In5GaTeSe5, neutral tellurium antisite on the selenium site (site 2 of 5) in a sheet, 36-atom cell by PBEsol => CBM depth below vacuum 4.20 eV